Compound & System & Method & Average volume per atom [Å³/atom] \\
\hline
TiSi2-type RuAl2 & -0.5% equibiaxial strain in (100) & HSEsol & 13.3 \\